formula & space group & theory & result \\
\hline
CsRbV2N4 & F-43m & HSE06 & calculated smallest direct gap 1.320 eV \\
Li5AuO4 & C2/m, monoclinic & LC-ωPBE & calculated smallest direct gap 9.388 eV \\
BeZn3Te4 & R3m, rhombohedral & HSE06 & calculated smallest direct gap 2.607 eV \\
Hg2MgSTe2 & Cm, monoclinic & HSE06 & calculated smallest direct gap 0.857 eV; hole mass (harmonic mean over directions) 0.196 m_e \\